## rutile TiO2 with 2 Ga for Ti and 1 O vacancy in 8 formula units, lowest arrangement found, (101) film clamped to the lattice of MoO2, space group P1, the ideal rutile cell's axes, single domain at 0 K and fixed strain
GGA-PBEsol results
remark: the same calculation in r2SCAN+rVV10 missed its lab check; for one orientation of the dopants; r2SCAN+rVV10 missed a lab check of how strain shifts anatase's soft mode; undoped rutile TiO2 comes out much too soft
induced polarization along the film normal at E = 1 MV/cm (softer bias polarity): 4.47 μC/cm2
out-of-plane W_st at 1 MV/cm (softer field polarity): 2.27 J/cm³